DFT results

According to DFT-r2SCAN, C2N2NbScZr2 (#166) has an atomic volume of 11.9 Å^3/atom.
At the DFT-PBEsol level, LiCu4Sb (F-43m) shows a bulk modulus B of 109 GPa.
At the r²SCAN+rVV10 level, Cd2HgRb2Te4 (#46) shows a mass per unit volume of 5.65 g/cm3 and an atomization energy per atom of 2.41 eV per atom.
According to r²SCAN+U+rVV10, the (001) surface of NaNi2AlO6 (P1) (no spin) (remark: may be polar) has a surface energy γ of 0.50 J/m^2.
According to r²SCAN+rVV10, Ga4P3Sb (#31) has a modulus of rigidity of 50 GPa and a Young's modulus of 124 GPa.
According to r²SCAN0, Al7F24Mn (#2) has a mass per unit volume of 3.35 g/cm3 and an E_compound − E_competing phases of 13 meV atom⁻¹.
At the DFT-r2SCAN level, C4SbTlZr5 (#160) shows a theoretical band gap of 0.00 eV.
At the DFT-r2SCAN level, half-Heusler MnRhSb shows a bulk modulus B of 122 GPa.
According to r²SCAN, harmonic, HfO12V4 (#4) has a r2SCAN-calculated lowest optical vibrational frequency at Γ (minus sign for imaginary modes) of 45 cm^-1, a r2SCAN frequency of the highest-lying Γ phonon before the LO-TO correction of 1044 cm^-1, a lowest phonon frequency at cell-doubling wave vectors from r2SCAN (negative values denote imaginary modes) of 23 cm^-1, a softest unstable phonon frequency calculated with the r2SCAN functional (negative, or 0 if there is none) of 0 cm^-1, a phonon cutoff frequency from r2SCAN of 1052 cm^-1 and a r²SCAN mean phonon frequency of 406 cm^-1.
According to DFT-r2SCAN, the (010) surface of Cs2Hg2MgTe4 (#72) has an E_vac − E_VBM of 4.84 eV.
According to HSE06+D3, Al2As3In (#9) has a formation enthalpy of -0.46 eV per atom.
At the DFT-HSE06 level, Cs8N22O2 (#7) shows a theoretical minimum direct band gap of 4.27 eV and a theoretical band gap in the presence of spin-orbit coupling of 4.27 eV.
According to r²SCAN+U, Ba2O13Sr3V3 (#2) has a formation enthalpy of -3.00 eV per atom.
According to DFT-r2SCAN, WPd3 (P63/mmc) has a mass per unit volume of 14.05 g/cm3, an E_compound − E_competing phases of 148 meV atom⁻¹, an atomization energy per atom of 5.01 eV per atom and a total density of states (TDOS) at EF of 0.73 per eV per atom.
At the DFT-HSE06 level, ThS2 (thorium disulphide) (#164) shows a theoretical band gap of 3.79 eV.
At the DFT-HSE06 level, AgO5SiTa (#15) shows a formation enthalpy of -2.40 eV per atom.
According to DFT-HSE06, ZnAl2P2S (P3m1) has a density of states effective mass of holes calculated with the HSE06 hybrid functional of 1.35 m₀, a HSE06 hole complexity factor of 1.4, a HSE06 hole effective mass along the lightest direction of 0.74 m₀, a smallest HSE06 direct gap between the top two valence bands near the band edge of 0.04 eV, an assured p-type complexity factor at the HSE06 level of 1.4 and an assured hole DOS mass mdh calculated with the HSE06 hybrid functional of 1.35 m₀.
At the r²SCAN+rVV10 level, Bi6Mg4NiRh6 (#229) shows a mass per unit volume of 10.37 g/cm3, an E_compound − E_competing phases of 119 meV atom⁻¹, an atomization energy per atom of 3.89 eV per atom and a total density of states (TDOS) at EF of 0.33 per eV per atom.
According to DFT-r2SCAN, Al4Co3Li2 (#139) has a magnetization M of 0.00 μB per atom.
According to DFT-r2SCAN, C2N5Ti8 (#92) has a bulk modulus B of 245 GPa.
At the DFT-r2SCAN level, Co4MnNi5 (#65) shows a largest atomic magnetic moment of 3.56 μB, a magnetization of 1.56 T, a magnitude of the spin polarization at the Fermi level of 56 % and an energy by which FM order is favored over the best competing order of 61.3 meV per magnetic atom.
At the DFT-r2SCAN level, Ca3MnO6Zn (#167) shows a magnetization M of 0.00 μB per atom.
According to r²SCAN+rVV10, the (001) surface of GeO6Pa2 (#11) has an E_vac − E_VBM of 6.60 eV.
At the DFT-HSE06 level, Bi2Sb3As3O12 (Pc) shows a theoretical band gap of 4.08 eV.
At the DFT-r2SCAN level, the neutral Si vacancy in O3SiV (#15) (silicon chemical potential at its upper limit) shows a formation enthalpy of 3.85 eV.
According to DFT-PBEsol, naquite (iron monosilicide) has an atomic volume of 10.7 Å^3/atom.
According to DFT-HSE06, AlAsGeO8Ti (#144) has a formation enthalpy of -2.22 eV per atom.
At the DFT-r2SCAN level, N9Ti8 (#12) shows a formation enthalpy of -1.87 eV per atom.
At the DFT-HSE06 level, HfO6Ti2 (#15) shows a formation enthalpy of -3.33 eV per atom.
At the DFT-r2SCAN level, Ta2Au6Al (C2/m) shows a modulus of rigidity of 51 GPa and a Young's modulus of 140 GPa.
At the r²SCAN+rVV10 level, HgMg3Te4 (#215) shows an E_f of a 5 nm nanoparticle of -0.688 eV per atom.
At the scattering in proportion to the density of states in r²SCAN with spin-orbit coupling level, MoSeS (molybdenum sulfoselenide) (#187) (temperature: 300, doping: 20) shows an n-type Seebeck coefficient S (n = 10²⁰ cm⁻³, T = 300 K, scattering rate ∝ DOS) of -127 μV K⁻¹ and a Seebeck coefficient at room temperature and a hole concentration of 10²⁰ cm⁻³ (scattering rate proportional to the DOS) of 119 μV K⁻¹.